Calculated properties

| Crystal | Space group | Theory | net spin moment [μB per atom] |
|---|---|---|---|
| CoPtAl2 | P4/mmm | GGA-PBEsol | 0.2 |
| CrZrN2 | P4/mmm | MS2 | 0.6 |